Calculated properties

At the r2SCAN level, triclinic magnesium hafnium titanium nitride Mg2HfTiN4 [P1, No. 1] (remark: doubtful: the cells may differ in a second way, such as a distortion that only some of them made, so their differences needn't come from the stated change) shows a me* of 0.48 m0.
According to r2SCAN, Y4TiN5 [I4/m] has a mass density of 5.822 g/cm^3, a nearest-neighbor distance averaged over all atoms of 2.287 Å, a cell length a of 7.506 Å, a unit-cell edge length c of 4.794 Å and a ⟨d⟩ from the Ti site to its 6 NNs of 2.279 Å.
According to HSE06, orthorhombic intermetallic MnFeSn [Pnma, No. 62] has a calculated VBM–CBM gap of 0.00 eV.
According to r2SCAN+D3(BJ), monoclinic intermetallic AgCuZn4 [C2/m, No. 12] (-1.5% (100) biaxial strain) has a volume per atom of 13.5 Å3/atom.
According to HSE06, trigonal cesium lead indium chloride CsPbInCl6 [P312, No. 149] has a calculated VBM–CBM gap of 4.62 eV.
At the SevenNet-0 (machine-learned potential) level, alpha-uranyl oxide [P-3m1, No. 164] shows an E − E(P212121) of 51.56 meV atom⁻¹.
According to HSE06, triclinic copper(II) metavanadate [P-1, No. 2] (+2% uniaxial strain parallel to [001]) has a volume per atom of 13.3 Å3/atom.
At the rSCAN level, hexagonal cobalt mononitride [P-6m2, No. 187] (remark: doubtful: it includes the strain energy of another functional's geometry) shows an energy relative to zinc blende of 463.5 meV atom⁻¹.
At the PBEsol+DMFT level, CoIr3 [Pm-3m] shows a long-time d-shell moment in the paramagnet (maximum over sites) of 0.425 μ_B, a largest instantaneous d-electron local moment of 1.539 μ_B and a quasi-particle mass in units of the bare band mass of 1.222.
At the r2SCAN+rVV10 level, C16H48Ge4Tl2P2 [P-1] shows a volume per atom of 10.2 Å3/atom.
According to PBEsol, orthorhombic ruthenium monophosphide [Immm, No. 71] has a bulk modulus B of 225 GPa.
According to SevenNet-0 (machine-learned potential), NiAs-type scandium monotelluride (strained +1.5% in shear between [1-100] and [11-20]) has a strain-induced change in total energy of 0.261 meV atom⁻¹ and a shearing stress of 0.219 GPa.